Formula, Space group, System, Theory, Remark, Result
ZrO2, P42/nmc, "P substituting for O, 1 in 16", PBE, -, net spin moment of the cell 1 μB; largest spin moment on one atom 0.300 μB
trigonal Cd3Zn3TeS2Se3, P31m, "neutral Cd vacancy defect (Vac_{Cd}), 36-atom cell", PBE, "doubtful: the moment doesn't fit the electron count, so bands are partly filled on this k-mesh", net spin moment of the cell 0.727 μB; largest spin moment on one atom 0.104 μB
CdI2-type MgBr2, P-3m1, "Se dopant on a Br site (Se_{Br}), under -0.5% of biaxial strain in the (0001) plane, 1 in 18", BLYP+D3(BJ), -, net spin moment of the cell 1 μB; largest spin moment on one atom 0.706 μB
orthorhombic InGaPSb, Pmm2, "Sn dopant on a Sb site (Sn_{Sb}), 1 in 8", vdW-DF2, doubtful, net spin moment of the cell 0.043 μB; largest spin moment on one atom 0.009 μB
orthorhombic Au2O3, Fdd2, "N dopant on an O site (N_{O}) (2-fold site), 1 in 18", PBEsol, -, net spin moment of the cell 1 μB
SnSi4C5, Cm, "neutral C vacancy (site 1 of 5), 30-atom cell", LDA, "doubtful: the moment doesn't fit the electron count, so bands are partly filled on this k-mesh", net spin moment of the cell 1.304 μB; largest spin moment on one atom 0.378 μB
θ-Al2O3, -, "N dopant on an O site (N_{O}) (site 2 of 3), 8.33% N", PBEsol, -, net spin moment of the cell 0.999 μB; largest spin moment on one atom 0.525 μB
hexagonal WMoS2Te2, P-6m2, "neutral Mo on the Te site (Mo_{Te}), under -1.6% of biaxial strain in the (0001) plane (on the ordered crystal's own axes), 24-atom cell", PBE, doubtful, net spin moment of the cell 0.048 μB